Computed values

transition-state theory on r2SCAN+rVV10 gives the reaction Si-O + NH3 → Si-NH2 + H-O of one molecule with one Si-O bond in OSG (SiCOH) with one methyl group per three Si atoms (modeled as Si30C10O55H30) (at one 1.62 Å bond picked for a low transition state, with the attacked Si bonded to 4 O, and the leaving O to 2 Si at an angle of 122° to the bond) (remark: not checked against measurements; the glass is a bond-switching model; no tunnelling or back reaction) a log₁₀ k_eff (effective rate per bond in s⁻¹, equilibrium with 1 bar gas, 400 °C) of -0.2 and a log₁₀ k_eff (effective rate per bond in s⁻¹, equilibrium with 1 bar gas, 900 °C) of 2.3.
transition-state theory on r2SCAN+rVV10 predicts that the reaction Si-N + HBr → Si-Br + H-N of one molecule with one Si-N bond in amorphous hydrogenated silicon carbonitride (a-SiCN:H) containing 39 at.% hydrogen (Si36N22C28H54 model) (at one 1.77 Å bond picked as typical, with the attacked Si bonded to 3 N and 1 C, and the leaving N to 3 Si at angles of 118° and 122° to the bond) (remark: not checked against measurements; the glass is a bond-switching model; may be several orders of magnitude too high; the highest of 2 saddles; rough, as the saddle's unstable mode wasn't resolved; no tunnelling or back reaction) has a log₁₀ k_eff (effective rate per bond in s⁻¹, equilibrium with 1 bar gas, 25 °C) of -1.7.
transition-state theory on r2SCAN+rVV10 gives the reaction Si-Si + H2O → Si-OH + H-Si of one molecule with one Si-Si bond in hydrogenated a-Si containing 10 atomic percent hydrogen (represented by H12Si108) (at one 2.37 Å bond picked as typical, with the attacked Si bonded to 4 Si, and the leaving Si to 4 Si at angles of 90°, 96° and 116° to the bond) (remark: not checked against measurements; a learned potential made the glass; some cells of the glass have a lower form; the highest of 2 saddles; a higher saddle may lie on the way; no tunnelling or back reaction) a log₁₀ k_eff (effective rate per bond in s⁻¹, equilibrium with 1 bar gas, 400 °C) of -15.2 and a log₁₀ k_eff (effective rate per bond in s⁻¹, equilibrium with 1 bar gas, 900 °C) of -6.4.
transition-state theory on r2SCAN+rVV10 gives the reaction Al-O + H2S → Al-SH + H-O of one molecule with one Al-O bond in amorphous Al2O3 (at one 1.82 Å bond picked as typical, with the attacked Al bonded to 5 O, and the leaving O to 3 Al at angles of 118° and 132° to the bond) (remark: not checked against measurements; a learned potential made the glass; other bonds change too; may be several orders of magnitude too high; the search is unsure in glasses with a metal; the attacked bond doesn't fully break; includes a lasting rearrangement of the glass; no tunnelling or back reaction) a log₁₀ k_eff (effective rate per bond in s⁻¹, equilibrium with 1 bar gas, 25 °C) of -71.9.